Compound, Case, Functional, Remark, Result
clean (100) surface of TiN, "reaction [C5H7O2]* + Ru(EtCp)(NC4H4) → EtCp* + [C5H7O2]Ru(NC4H4)* (Ru(EtCp)(NC4H4) = (ethylcyclopentadienyl)(pyrrolyl)ruthenium) at a full inhibitor layer of acetylacetone (enol) (bound by Hacac → C5H7O2* + ½ H2; 3.4 per nm²), 1.78 nm² cell, gas at 10 Pa", transition-state theory on rev-vdW-DF2//r²SCAN+rVV10, "not checked against measurements; from a constrained structure, not a true saddle; its electronic state is in doubt; with estimated vibrations", log10(k/s⁻¹) from the adsorbed state at 250 °C -53.9
amorphous HfO2 surface with an OH density of 6.7 nm⁻², "reaction Hf(NMe2)4 → HfC8H24N4(H)* (in which the surface's O-H bond parts, with what it took from the surface in brackets; Hf(NMe2)4 = tetrakis(dimethylamido)hafnium) at a full inhibitor layer of 1-hexyne (bound by BuCCH + OH* → C6H9* + H2O; 5.0 per nm²), 1.19 nm² cell", r²SCAN+rVV10, "an unconfirmed saddle; one patch of a glass that a learned potential made; the inhibitors move aside, over an unknown barrier", transition-state Bader charge of the reacting O atom -1.33 e; transition-state Bader charge of the reacting H atom 0.56 e; transition-state Bader charge of the reacting N atom -1.20 e